Relaxed structures from a DFT study of interstitial O near the interface of SiO2 on Si0.5Ge0.5(001) strained to Si

They can include metastable forms and reference structures, such as a clean host or a free molecule. Learned potentials proposed many of the starting structures, and made any amorphous part.

A periodic cell (Ge44H6O70Si89), relaxed in r2SCAN:
209
Lattice="10.8886 0 0 0 10.8886 0 0.5626 0.159 30.5215" pbc="T T T"
O 2.867 8.172 0.159
O 8.364 2.683 0.273
Si 4.375 4.098 0.647
Si 1.71 7.087 0.613
Si 3.939 9.33 0.648
Si 1.306 1.212 0.696
Si 7.286 1.538 0.776
Si 7.479 7.338 0.772
Si 9.137 9.061 0.758
Si 9.424 3.782 0.906
Si 2.794 5.381 1.87
Si 8.274 5.495 2.023
Ge 0.13 8.21 1.978
Ge 5.61 8.229 1.954
Si 2.808 10.889 2.01
Ge 5.698 2.766 2.059
Si 8.284 10.808 2.103
Ge 0.098 2.605 2.182
Ge 4.181 6.766 3.299
Ge 4.196 1.389 3.378
Si 1.51 4.084 3.386
Ge 9.684 6.794 3.438
Si 1.466 9.564 3.421
Si 6.974 4.16 3.473
Si 6.867 9.568 3.474
Ge 9.598 1.256 3.56
Si 2.85 8.184 4.721
Si 2.863 2.782 4.784
Si 8.293 2.772 4.834
Ge 0.147 5.399 4.84
Ge 5.52 5.445 4.826
Si 8.284 8.213 4.785
Ge 0.123 10.812 4.926
Ge 5.518 10.905 4.866
Ge 1.513 1.407 6.203
Ge 6.933 1.42 6.233
Si 4.156 4.109 6.23
Si 9.627 4.083 6.232
Ge 1.534 6.838 6.192
Ge 6.931 6.855 6.192
Si 4.126 9.522 6.189
Si 9.579 9.506 6.266
Ge 5.553 2.803 7.636
Ge 11.01 2.769 7.638
Si 8.257 5.443 7.567
Si 2.831 5.455 7.623
Ge 5.538 8.24 7.609
Ge 11.005 8.191 7.621
Si 2.81 10.874 7.581
Si 8.257 10.899 7.626
Ge 4.139 1.377 8.965
Ge 9.593 1.393 9.042
Si 1.499 4.118 9.019
Si 6.942 4.16 9.014
Ge 9.591 6.795 8.983
Ge 4.155 6.854 9.035
Si 1.48 9.569 9.004
Si 6.904 9.586 9.018
Si 8.26 8.213 10.345
Si 2.846 2.768 10.381
Si 8.265 2.834 10.416
Ge 10.965 5.419 10.399
Ge 5.562 5.477 10.436
Si 2.803 8.259 10.422
Ge 5.504 10.929 10.408
Ge 11.006 10.893 10.428
Si 9.57 9.535 11.741
Ge 1.523 1.415 11.819
Ge 6.851 1.501 11.781
Si 4.163 4.106 11.782
Ge 1.438 6.838 11.776
Ge 6.954 6.891 11.829
Si 4.117 9.624 11.826
Si 9.621 4.117 11.857
Si 8.213 10.933 13.014
Si 2.785 5.417 13.114
Ge 11.035 2.78 13.24
Si 8.294 5.491 13.23
Ge 10.892 8.181 13.182
Ge 5.536 8.317 13.178
Ge 5.494 2.857 13.308
Si 2.817 10.953 13.293
Ge 4.122 6.828 14.432
Ge 9.574 1.281 14.452
Si 1.402 9.512 14.521
Si 6.904 9.76 14.503
Si 1.527 4.152 14.637
Si 6.978 4.196 14.652
Ge 9.549 6.859 14.736
Ge 4.092 1.503 14.79
Si 2.777 8.188 15.842
Si 8.366 2.736 15.877
Ge 5.638 5.699 15.936
Si 8.149 8.425 15.929
Si 10.864 10.745 15.86
Ge 5.643 0.197 16.084
Ge 11.068 5.48 16.074
Si 2.952 3.072 16.23
O 0.992 0.919 16.586
Si 4.449 9.277 16.994
Ge 6.261 7.69 17.123
Si 10.02 3.682 17.218
Si 7.333 1.329 17.409
Si 4.181 4.666 17.373
Si 1.805 6.673 17.35
Si 9.335 9.796 17.374
Si 0.726 2.04 17.728
O 2.219 2.695 17.704
O 8.377 0.151 17.916
O 3.018 5.71 17.897
H 3.96 9.554 18.37
H 9.46 4.075 18.526
O 1.074 7.326 18.647
O 6.926 2.289 18.678
O 5.012 4.119 18.664
O 9.855 8.929 18.674
O 11.172 1.228 19.058
Si 6.346 3.615 19.425
Si 6.217 8.088 19.398
O 7.434 4.839 19.54
Si 10.622 7.716 19.452
O 9.699 6.373 19.631
O 6.154 9.696 19.756
O 4.907 7.408 20.107
O 7.501 7.491 20.179
Si 8.241 6.057 20.284
Si 10.973 1.277 20.66
O 5.9 3.157 20.902
O 11.093 8.237 20.908
O 4.79 0.723 21.148
O 9.398 1.239 21.078
O 0.763 2.65 21.133
Si 5.785 10.335 21.212
O 0.771 10.836 21.304
O 3.347 2.862 21.544
Si 4.822 2.254 21.709
Si 4.765 7.571 21.718
O 1.762 4.954 21.902
O 8.298 5.749 21.871
Si 11.004 9.485 21.926
O 7.124 10.915 21.881
Si 1.886 3.328 22.066
O 3.237 7.234 22.104
O 5.131 9.12 22.085
Si 8.664 0.3 22.189
O 9.437 9.769 22.227
O 5.786 6.543 22.439
Si 2.466 6.041 22.867
Si 7.155 5.906 23.017
O 5.31 2.301 23.255
O 0.847 9.123 23.313
O 8.761 1.023 23.625
O 1.564 2.812 23.561
O 6.914 4.418 23.58
O 3.589 5.2 23.678
O 1.427 6.655 23.935
O 7.644 6.905 24.187
Si 6.104 3.235 24.312
H 1.867 3.292 24.339
Si 0.72 8.005 24.472
O 10.073 7.662 24.785
Si 8.133 1.086 25.104
O 7.088 2.313 25.193
Si 3.883 4.994 25.241
O 5.072 3.923 25.346
Si 8.689 7.136 25.392
O 7.375 10.577 25.445
O 2.538 4.311 25.841
O 1.409 8.546 25.814
O 4.213 6.42 25.911
O 9.357 1.372 26.118
O 8.869 5.692 26.116
O 5.576 8.699 26.246
O 8.125 8.245 26.439
H 2.885 10.527 26.382
Si 7.009 9.424 26.523
O 0.786 2.61 26.742
Si 4.651 7.57 26.965
Si 2.213 9.357 26.958
Si 10.195 2.155 27.243
Si 2.037 3.533 27.165
O 3.336 8.319 27.545
O 9.416 3.526 27.64
Si 9.064 5.111 27.609
O 3.237 2.626 27.739
O 5.417 4.147 27.977
O 6.957 10.142 27.977
O 5.5 6.818 28.128
O 1.174 9.873 28.096
O 5.439 1.444 28.26
O 1.689 4.66 28.254
O 10.28 5.988 28.25
O 7.705 5.338 28.443
O 10.411 1.097 28.452
Si 4.641 2.824 28.51
Si 6.119 5.429 28.689
Si 6.192 0.224 29.019
Si 0.652 5.51 29.144
Si 11.082 10.662 29.114
O 9.952 9.649 29.691
O 1.471 6.739 29.788
O 5.109 10.227 29.838
H 7.737 7.293 29.861
O 7.279 0.913 29.986
O 4.404 3.127 30.09
H 2.379 2.245 30.157
O 10.942 4.517 30.249
O 5.812 5.344 30.282
O 0.991 0.219 30.446

A periodic cell (Ge44H6O70Si89), relaxed in HSE06:
209
Lattice="10.8886 0 0 0 10.8886 0 0.5626 0.159 30.5215" pbc="T T T"
O 2.887 8.16 0.175
O 8.377 2.68 0.291
Si 1.732 7.076 0.624
Si 1.325 1.196 0.706
Si 4.396 4.106 0.651
Si 3.955 9.319 0.663
Si 7.299 1.534 0.783
Si 7.506 7.331 0.788
Si 9.16 9.062 0.764
Si 9.441 3.772 0.92
Si 2.818 5.381 1.882
Si 8.294 5.488 2.037
Ge 0.148 8.205 1.984
Ge 5.632 8.22 1.963
Si 2.815 10.87 2.024
Ge 5.711 2.763 2.063
Si 8.297 10.802 2.107
Ge 0.119 2.593 2.19
Ge 4.2 6.764 3.31
Ge 4.206 1.383 3.378
Si 1.532 4.078 3.389
Ge 9.702 6.791 3.445
Si 1.48 9.552 3.434
Si 6.989 4.155 3.479
Si 6.884 9.564 3.478
Ge 9.612 1.248 3.565
Si 2.866 8.177 4.73
Si 2.879 2.778 4.787
Si 8.308 2.767 4.836
Ge 0.167 5.392 4.842
Ge 5.535 5.439 4.832
Si 8.3 8.211 4.787
Ge 0.135 10.804 4.932
Ge 5.532 10.901 4.865
Ge 1.528 1.402 6.204
Ge 6.948 1.415 6.234
Si 4.17 4.103 6.233
Si 9.642 4.078 6.23
Ge 1.551 6.83 6.197
Ge 6.947 6.852 6.193
Si 4.14 9.519 6.19
Si 9.59 9.5 6.271
Ge 5.569 2.799 7.636
Ge 11.023 2.764 7.636
Si 2.847 5.448 7.625
Si 8.274 5.437 7.562
Ge 5.552 8.236 7.607
Ge 11.019 8.185 7.62
Si 2.825 10.868 7.579
Si 8.27 10.893 7.626
Ge 4.153 1.373 8.962
Ge 9.605 1.389 9.04
Si 1.513 4.112 9.017
Si 6.959 4.157 9.01
Ge 9.603 6.79 8.98
Ge 4.168 6.852 9.033
Si 1.494 9.565 8.999
Si 6.917 9.583 9.017
Si 8.271 8.209 10.339
Si 2.858 2.763 10.375
Si 8.277 2.832 10.411
Ge 10.978 5.415 10.394
Ge 5.578 5.474 10.428
Si 2.814 8.257 10.417
Ge 5.517 10.925 10.405
Ge 11.02 10.889 10.422
Si 9.581 9.531 11.73
Ge 1.537 1.411 11.812
Ge 6.863 1.5 11.777
Si 4.176 4.103 11.77
Si 9.632 4.113 11.85
Ge 1.448 6.837 11.771
Ge 6.966 6.889 11.825
Si 4.126 9.622 11.82
Si 8.226 10.927 13.002
Si 2.799 5.412 13.099
Ge 11.046 2.776 13.229
Si 8.306 5.486 13.219
Ge 10.9 8.181 13.175
Ge 5.543 8.315 13.17
Ge 5.502 2.856 13.299
Si 2.828 10.948 13.286
Ge 9.586 1.276 14.441
Ge 4.128 6.825 14.421
Si 1.411 9.512 14.514
Si 6.912 9.759 14.489
Si 1.541 4.149 14.618
Si 6.989 4.193 14.638
Ge 9.556 6.857 14.725
Ge 4.099 1.501 14.778
Si 2.782 8.184 15.83
Si 8.375 2.733 15.858
Ge 5.647 5.698 15.918
Si 8.149 8.42 15.912
Si 10.872 10.741 15.852
Ge 11.083 5.477 16.048
Ge 5.656 0.195 16.066
Si 2.957 3.07 16.216
O 0.992 0.9 16.601
Si 4.454 9.279 16.974
Ge 6.257 7.694 17.106
Si 10.032 3.682 17.187
Si 1.815 6.664 17.335
Si 7.346 1.325 17.39
Si 4.19 4.662 17.355
Si 9.337 9.787 17.35
Si 0.732 2.043 17.718
O 2.222 2.693 17.682
O 8.386 0.144 17.889
O 3.029 5.705 17.877
H 3.971 9.555 18.352
H 9.471 4.093 18.488
O 5.034 4.119 18.636
O 1.075 7.311 18.627
O 9.863 8.912 18.637
O 6.937 2.285 18.653
O 11.174 1.268 19.065
Si 6.357 3.606 19.406
Si 10.628 7.711 19.429
Si 6.21 8.081 19.392
O 7.452 4.82 19.536
O 9.706 6.373 19.626
O 6.15 9.685 19.757
O 4.912 7.404 20.116
O 7.499 7.472 20.149
Si 8.248 6.048 20.271
Si 10.977 1.293 20.664
O 5.895 3.143 20.873
O 11.105 8.252 20.873
O 9.406 1.247 21.086
O 4.798 0.717 21.153
O 0.764 2.656 21.158
Si 5.791 10.329 21.211
O 0.777 10.845 21.286
O 3.349 2.856 21.54
Si 4.825 2.251 21.697
Si 4.778 7.572 21.725
O 1.775 4.951 21.919
O 8.307 5.754 21.858
Si 11.014 9.491 21.898
O 7.136 10.906 21.866
Si 1.898 3.327 22.078
O 3.254 7.228 22.11
O 5.136 9.121 22.088
Si 8.672 0.294 22.181
O 9.449 9.768 22.201
O 5.808 6.559 22.449
Si 2.475 6.046 22.876
Si 7.178 5.914 23.013
O 5.32 2.319 23.238
O 0.855 9.127 23.283
O 8.765 0.995 23.625
O 1.593 2.806 23.571
O 6.93 4.427 23.569
O 3.592 5.208 23.691
O 1.435 6.671 23.932
O 7.685 6.902 24.181
Si 6.117 3.245 24.295
H 1.891 3.286 24.348
Si 0.736 8.029 24.458
O 10.096 7.694 24.796
Si 8.138 1.088 25.099
O 7.099 2.317 25.167
Si 3.897 4.994 25.247
O 5.095 3.933 25.334
Si 8.715 7.153 25.392
O 7.371 10.593 25.464
O 1.44 8.592 25.78
O 2.562 4.3 25.85
O 4.223 6.417 25.918
O 9.363 1.389 26.104
O 8.91 5.719 26.124
O 5.586 8.695 26.257
O 8.132 8.261 26.428
H 2.912 10.552 26.408
Si 7.011 9.431 26.53
O 0.798 2.607 26.743
Si 4.655 7.569 26.969
Si 2.228 9.375 26.951
Si 10.203 2.158 27.233
Si 2.045 3.53 27.17
O 3.337 8.322 27.533
O 9.433 3.534 27.63
Si 9.079 5.118 27.61
O 3.239 2.628 27.76
O 5.424 4.139 27.982
O 6.95 10.143 27.985
O 5.494 6.81 28.132
O 1.175 9.872 28.082
O 1.68 4.657 28.248
O 5.436 1.442 28.286
O 10.28 5.985 28.284
O 10.411 1.089 28.432
O 7.705 5.34 28.419
Si 4.644 2.825 28.525
Si 6.124 5.425 28.684
Si 6.197 0.223 29.034
Si 11.09 10.664 29.104
Si 0.66 5.5 29.159
O 9.971 9.652 29.7
O 1.493 6.716 29.807
H 7.769 7.269 29.88
O 5.126 10.228 29.863
O 7.287 0.914 29.995
O 4.407 3.144 30.099
H 2.439 2.231 30.194
O 10.96 4.508 30.266
O 5.833 5.34 30.279
O 1.006 0.232 30.424

A periodic cell (Ge44H6O70Si89, charge +1, net moment 1 μB), relaxed in HSE06:
209
Lattice="10.8886 0 0 0 10.8886 0 0.5626 0.159 30.5215" pbc="T T T"
O 2.885 8.163 0.177
O 8.379 2.68 0.292
Si 4.394 4.106 0.63
Si 1.73 7.076 0.608
Si 3.958 9.32 0.649
Si 1.323 1.188 0.686
Si 9.156 9.06 0.746
Si 7.301 1.532 0.767
Si 7.504 7.326 0.774
Si 9.447 3.772 0.909
Si 2.822 5.381 1.877
Si 8.294 5.487 2.032
Ge 0.144 8.205 1.974
Ge 5.633 8.216 1.955
Si 2.817 10.871 2.016
Ge 5.707 2.761 2.051
Si 8.301 10.8 2.102
Ge 0.128 2.589 2.181
Ge 4.202 6.763 3.297
Ge 4.207 1.383 3.367
Si 1.534 4.076 3.376
Ge 9.704 6.791 3.435
Si 1.481 9.549 3.417
Si 6.987 4.15 3.463
Si 6.885 9.56 3.466
Ge 9.618 1.249 3.551
Si 2.868 8.175 4.73
Si 2.88 2.775 4.787
Si 8.308 2.765 4.836
Ge 0.171 5.39 4.837
Ge 5.54 5.44 4.829
Si 8.301 8.208 4.788
Ge 0.14 10.8 4.93
Ge 5.534 10.9 4.861
Ge 1.527 1.399 6.197
Ge 6.948 1.411 6.227
Si 4.172 4.105 6.222
Si 9.643 4.079 6.221
Ge 1.551 6.826 6.19
Ge 6.947 6.85 6.188
Si 4.142 9.521 6.181
Si 9.591 9.502 6.263
Ge 5.569 2.798 7.639
Ge 11.022 2.762 7.64
Si 2.851 5.447 7.632
Si 8.278 5.437 7.569
Ge 5.551 8.235 7.612
Ge 11.023 8.183 7.624
Si 2.829 10.866 7.586
Si 8.273 10.893 7.634
Ge 4.152 1.377 8.961
Ge 9.605 1.392 9.041
Si 1.513 4.111 9.014
Si 6.958 4.157 9.007
Ge 9.603 6.793 8.98
Ge 4.167 6.854 9.034
Si 1.495 9.564 8.998
Si 6.916 9.582 9.015
Si 8.269 8.208 10.349
Si 2.858 2.763 10.387
Si 8.275 2.833 10.423
Ge 10.982 5.417 10.402
Ge 5.581 5.476 10.439
Si 2.814 8.257 10.431
Ge 5.518 10.928 10.414
Ge 11.023 10.889 10.431
Si 9.581 9.531 11.735
Ge 1.537 1.411 11.819
Ge 6.86 1.504 11.784
Si 4.176 4.106 11.774
Ge 1.448 6.838 11.779
Ge 6.966 6.891 11.833
Si 4.125 9.627 11.824
Si 9.632 4.117 11.854
Si 8.225 10.928 13.01
Si 2.801 5.412 13.112
Ge 11.045 2.776 13.242
Si 8.308 5.488 13.233
Ge 10.899 8.182 13.187
Ge 5.542 8.318 13.183
Ge 5.501 2.858 13.312
Si 2.829 10.95 13.3
Ge 9.582 1.278 14.448
Ge 4.127 6.828 14.432
Si 1.412 9.513 14.522
Si 6.913 9.761 14.498
Si 1.541 4.149 14.628
Si 6.989 4.197 14.65
Ge 9.556 6.859 14.738
Ge 4.1 1.502 14.79
Si 2.783 8.187 15.841
Si 8.376 2.736 15.87
Ge 5.648 5.703 15.928
Si 8.151 8.425 15.922
Si 10.872 10.745 15.861
Ge 5.658 0.197 16.079
Ge 11.085 5.477 16.061
Si 2.958 3.072 16.232
O 0.992 0.917 16.588
Si 4.455 9.281 16.985
Ge 6.259 7.698 17.116
Si 10.032 3.684 17.201
Si 1.817 6.668 17.349
Si 7.348 1.328 17.404
Si 4.193 4.665 17.369
Si 9.341 9.789 17.366
Si 0.731 2.041 17.728
O 2.221 2.694 17.691
O 8.387 0.146 17.894
O 3.032 5.709 17.882
H 3.968 9.558 18.36
H 9.465 4.101 18.496
O 5.041 4.122 18.642
O 1.076 7.316 18.634
O 9.865 8.909 18.643
O 6.939 2.29 18.66
O 11.17 1.249 19.059
Si 6.361 3.609 19.421
Si 10.63 7.712 19.445
Si 6.215 8.084 19.404
O 7.457 4.821 19.543
O 9.711 6.371 19.634
O 6.151 9.688 19.757
O 4.915 7.403 20.114
O 7.507 7.474 20.149
Si 8.253 6.049 20.282
Si 10.977 1.29 20.663
O 5.895 3.142 20.883
O 11.107 8.256 20.883
O 9.406 1.245 21.081
O 0.765 2.661 21.133
O 4.797 0.716 21.153
Si 5.791 10.33 21.215
O 0.781 10.848 21.29
O 3.347 2.855 21.535
Si 4.82 2.248 21.702
Si 4.776 7.57 21.726
O 1.773 4.953 21.905
O 8.307 5.757 21.867
Si 11.019 9.496 21.91
O 7.138 10.905 21.867
Si 1.893 3.329 22.065
O 3.25 7.23 22.104
O 5.139 9.118 22.087
Si 8.673 0.297 22.183
O 9.454 9.774 22.211
O 5.804 6.553 22.445
Si 2.471 6.045 22.866
Si 7.17 5.909 23.016
O 5.311 2.314 23.243
O 0.862 9.131 23.292
O 8.763 1.008 23.623
O 1.574 2.809 23.555
O 6.925 4.42 23.567
O 3.589 5.207 23.682
O 1.431 6.667 23.924
O 7.668 6.896 24.19
Si 6.111 3.242 24.297
H 1.873 3.287 24.332
Si 0.731 8.021 24.455
O 10.087 7.689 24.778
Si 8.134 1.09 25.096
O 7.091 2.315 25.173
Si 3.893 4.996 25.237
O 5.09 3.936 25.335
Si 8.712 7.149 25.386
O 7.372 10.589 25.456
O 2.557 4.302 25.842
O 1.423 8.568 25.792
O 4.216 6.418 25.913
O 9.355 1.385 26.109
O 8.916 5.716 26.121
O 5.588 8.693 26.249
O 8.136 8.257 26.428
H 2.895 10.546 26.381
Si 7.014 9.426 26.518
O 0.795 2.602 26.734
Si 2.223 9.369 26.939
Si 4.653 7.57 26.957
Si 10.201 2.157 27.228
Si 2.042 3.525 27.155
O 3.341 8.328 27.529
O 9.437 3.533 27.636
Si 9.078 5.116 27.604
O 3.236 2.624 27.751
O 5.423 4.138 27.978
O 6.953 10.138 27.977
O 5.491 6.811 28.127
O 1.182 9.871 28.085
O 1.678 4.649 28.243
O 5.438 1.443 28.284
O 10.275 5.984 28.291
O 10.415 1.093 28.434
O 7.705 5.34 28.417
Si 4.64 2.824 28.511
Si 6.123 5.427 28.67
Si 6.202 0.221 29.018
Si 0.663 5.497 29.146
Si 11.09 10.662 29.092
O 9.967 9.649 29.689
O 1.499 6.713 29.797
H 7.767 7.258 29.868
O 5.132 10.229 29.859
O 7.292 0.907 29.988
O 4.399 3.143 30.09
H 2.434 2.217 30.169
O 10.974 4.513 30.273
O 5.833 5.341 30.271
O 0.993 0.22 30.431

A periodic cell (Ge44H6O69Si89), relaxed in r2SCAN:
208
Lattice="10.8886 0 0 0 10.8886 0 0.5626 0.159 30.5215" pbc="T T T"
O 2.891 8.178 0.159
O 8.391 2.69 0.265
Si 4.396 4.103 0.647
Si 1.735 7.093 0.616
Si 3.963 9.335 0.649
Si 1.337 1.207 0.694
Si 7.311 1.547 0.769
Si 7.506 7.345 0.764
Si 9.165 9.07 0.755
Si 9.461 3.779 0.899
Si 2.813 5.383 1.871
Si 8.307 5.501 2.011
Ge 0.156 8.221 1.98
Ge 5.635 8.23 1.95
Si 2.837 10.896 2.015
Ge 5.727 2.777 2.058
Si 8.303 10.815 2.099
Ge 0.116 2.591 2.184
Ge 4.202 6.772 3.298
Ge 4.222 1.4 3.378
Si 1.526 4.082 3.382
Ge 9.706 6.803 3.435
Si 1.489 9.575 3.423
Si 7.003 4.173 3.468
Si 6.886 9.573 3.471
Ge 9.612 1.258 3.566
Si 2.871 8.192 4.723
Si 2.883 2.79 4.783
Si 8.312 2.781 4.836
Ge 0.166 5.403 4.837
Ge 5.543 5.454 4.823
Si 8.304 8.221 4.784
Ge 0.142 10.819 4.929
Ge 5.539 10.912 4.864
Ge 1.53 1.417 6.205
Ge 6.95 1.43 6.232
Si 4.175 4.12 6.227
Si 9.644 4.094 6.234
Ge 1.55 6.845 6.189
Ge 6.949 6.866 6.192
Si 4.145 9.533 6.191
Si 9.596 9.515 6.266
Ge 5.568 2.812 7.635
Ge 11.027 2.781 7.64
Si 2.848 5.466 7.621
Si 8.274 5.454 7.57
Ge 11.021 8.199 7.619
Ge 5.557 8.251 7.612
Si 2.826 10.886 7.583
Si 8.274 10.91 7.625
Ge 4.152 1.394 8.968
Ge 9.606 1.405 9.041
Si 1.514 4.134 9.021
Si 6.954 4.17 9.014
Ge 9.604 6.811 8.986
Ge 4.168 6.865 9.034
Si 1.493 9.579 9.002
Si 6.921 9.602 9.021
Ge 5.516 0.054 10.408
Si 2.859 2.787 10.386
Si 8.273 2.844 10.417
Ge 10.98 5.438 10.401
Ge 5.573 5.487 10.435
Si 8.276 8.231 10.352
Si 2.818 8.271 10.423
Ge 11.017 10.902 10.425
Ge 1.532 1.427 11.809
Ge 6.86 1.511 11.786
Si 4.175 4.125 11.793
Si 9.624 4.138 11.849
Ge 1.453 6.855 11.782
Ge 6.958 6.909 11.825
Si 4.129 9.64 11.827
Si 9.588 9.551 11.754
Si 8.217 10.943 13.024
Si 2.802 5.444 13.129
Ge 11.038 2.795 13.217
Si 8.295 5.513 13.224
Ge 10.919 8.204 13.196
Ge 5.542 8.331 13.183
Si 2.825 0.082 13.289
Ge 5.502 2.866 13.316
Ge 9.575 1.316 14.441
Ge 4.126 6.865 14.463
Si 1.427 9.539 14.543
Si 6.911 9.761 14.516
Si 1.527 4.154 14.616
Si 6.976 4.225 14.648
Ge 9.555 6.88 14.728
Ge 4.091 1.51 14.795
Si 10.869 10.789 15.845
Si 8.37 2.776 15.867
Ge 5.646 5.723 15.95
Si 2.802 8.235 15.899
Si 8.166 8.433 15.949
Ge 11.066 5.481 16.038
Ge 5.636 0.192 16.087
Si 2.936 3.083 16.222
O 0.984 0.966 16.583
Si 4.504 9.275 17.088
Si 10.012 3.719 17.228
Ge 6.307 7.68 17.179
Si 1.77 6.683 17.326
Si 7.314 1.365 17.369
Si 4.148 4.691 17.355
Si 9.337 9.861 17.359
Si 0.715 2.072 17.74
O 2.209 2.726 17.707
O 8.366 0.204 17.887
O 2.986 5.733 17.888
H 9.452 4.155 18.524
H 4.06 9.58 18.477
O 6.883 2.307 18.638
O 0.966 7.292 18.602
O 4.944 4.115 18.653
O 9.881 9.075 18.7
O 11.161 1.242 19.06
Si 6.291 3.621 19.392
Si 10.553 7.773 19.414
O 7.371 4.841 19.512
O 9.451 6.579 19.529
Si 6.415 7.839 19.51
O 6.466 9.45 19.941
O 4.989 7.304 20.149
Si 7.985 6.228 20.166
Si 10.944 1.214 20.66
O 5.859 3.153 20.868
O 11.088 8.175 20.885
O 4.933 0.656 21.043
O 9.366 1.134 21.071
O 0.718 2.565 21.206
Si 5.867 10.232 21.255
O 0.76 10.767 21.271
O 3.327 2.683 21.512
Si 4.846 2.172 21.656
Si 4.701 7.545 21.73
O 8.156 6.014 21.773
O 1.785 4.838 21.886
Si 11.019 9.415 21.913
O 3.165 7.17 22.037
Si 1.902 3.215 22.079
O 5.018 9.107 22.074
O 7.127 10.817 22.069
Si 8.69 0.215 22.236
O 9.451 9.677 22.235
O 5.694 6.587 22.567
Si 2.442 5.965 22.835
Si 7.11 5.953 23.009
O 5.337 2.266 23.203
O 0.883 9.058 23.289
O 6.954 4.406 23.442
O 1.636 2.733 23.595
O 8.888 0.953 23.653
O 3.589 5.17 23.654
O 1.393 6.573 23.899
Si 6.158 3.23 24.217
O 7.623 6.869 24.232
H 1.961 3.229 24.352
Si 0.722 7.94 24.446
O 10.065 7.639 24.749
Si 8.187 1.08 25.097
O 7.162 2.324 25.092
Si 3.938 4.984 25.208
O 5.162 3.946 25.272
Si 8.698 7.123 25.402
O 7.398 10.592 25.455
O 2.622 4.276 25.838
O 1.414 8.46 25.796
O 4.253 6.418 25.869
O 9.372 1.382 26.148
O 8.905 5.691 26.138
O 5.605 8.703 26.231
H 2.855 10.483 26.3
O 8.153 8.251 26.44
Si 7.034 9.428 26.522
O 0.806 2.632 26.731
Si 4.675 7.567 26.933
Si 2.211 9.318 26.914
Si 2.066 3.539 27.161
Si 10.227 2.165 27.257
O 3.355 8.309 27.509
Si 9.081 5.11 27.632
O 9.447 3.529 27.669
O 3.234 2.614 27.773
O 5.404 4.149 27.961
O 6.974 10.138 27.98
O 5.516 6.816 28.102
O 1.18 9.847 28.055
O 5.46 1.446 28.25
O 1.705 4.696 28.215
O 10.278 5.995 28.295
O 7.705 5.323 28.441
O 10.468 1.104 28.458
Si 4.652 2.818 28.514
Si 6.118 5.426 28.674
Si 6.213 0.228 29.017
Si 0.678 5.513 29.147
Si 11.127 10.653 29.098
O 9.988 9.66 29.691
O 1.495 6.743 29.793
O 5.129 10.239 29.841
H 7.759 7.298 29.854
O 7.301 0.924 29.979
O 4.44 3.116 30.098
H 2.401 2.271 30.178
O 11.005 4.494 30.249
O 5.81 5.352 30.267
O 1.072 0.195 30.413
